Computed values

| Crystal | Space group | System | Functional | Result |
|---|---|---|---|---|
| ScCo4Sn4Ge2 | I-42m | - | r²SCAN with spin–orbit coupling | orbital magnetic moment of scandium with spins along c 0.004 μ_B |
| Sr2ZnHfS5 | Cmc21 | - | r²SCAN with spin–orbit coupling | Seebeck coefficient S of the undoped material at 600 K -519 μV/K |
| ordered CsCeTe<sub>0.5</sub>S<sub>1.5</sub> | P3m1 | - | r²SCAN+rVV10 | computed fundamental gap including spin–orbit effects 0.64 eV |
| Ag4P2S7 | C2/c | electrons | r²SCAN with spin–orbit coupling | Seebeck coefficient (1e+21 cm⁻³ doping, 300 K) -36 μV/K |
| Y6PtBi2 | P-62m | - | r²SCAN+rVV10 | principal EFG component V<sub>zz</sub> at the Pt site 28.0 ×10²¹ V/m²; EFG asymmetry parameter η at the Pt site 0.00 |
| Zn<sub>4</sub>Au<sub>2</sub>Ba<sub>3</sub> | C2/m | - | r2SCAN | principal EFG component V<sub>zz</sub> at the Au site 29.6 ×10²¹ V/m²; EFG asymmetry parameter η at the Au site 0.01; Au NQCC (absolute value) 391 MHz; highest-frequency Au NQR line 196 MHz |
| PdCoNb | Cmcm | - | r²SCAN with spin–orbit coupling | MAE/V 0.14 MJ/m³; magnetocrystalline anisotropy (MCA) 0.037 meV per magnetic atom |
| FePd6Au | P4/mmm | 197Au Mössbauer spectrum | r2SCAN | Au quadrupole splitting 0.25 mm/s; principal EFG component V<sub>zz</sub> at the Au site 2.39 ×10²¹ V/m²; EFG asymmetry parameter η at the Au site 0.00 |